Calculated properties

DFT (PBEsol) gives tetragonal Ru2PtNi9 (P4/mmm, no. 123) (remark: doubtful: it includes the strain energy of another functional's geometry) a heat of formation of 0.10 eV/atom. DFT (PBE) gives SnGe2O6 (C2) (-1.2% biaxial strain in the (001) plane) an effective mass of electrons of 0.41 m_0. PET-MAD-S 1.6 (machine-learned potential) predicts that rhombohedral CuBiSe2 (R3m, no. 160) has a V/N of 27.2 Å³ per atom. DFT (PBE) gives orthorhombic CoPt2Ni (Pmmm, no. 47) a unit-cell edge length a of 2.703 Å, a lattice constant b of 3.673 Å, a c-axis lattice parameter of 5.415 Å, a theoretical density of 15.69 g/cm³ and a mean nearest-neighbor separation of 2.651 Å.